We ran r2SCAN meta-GGA on an O atom (bonded to 1 In and 2 Ga; 2.76 Å from the defect) at an O vacancy (charge 0; the missing O was bonded to 3 Ga; nearest metals Ga at 1.4 Å, Ga at 1.7 Å, Ga at 2.8 Å, Ga at 3.1 Å and Ga at 3.3 Å) in a-InGaO (In:Ga = 1:5) (remark: such values missed their lab check; a learned potential made the glass; includes a lasting rearrangement of the glass) and found that its quadrupole coupling C_Q of ¹⁷O is 6.18 MHz and its field-gradient asymmetry η is 0.43.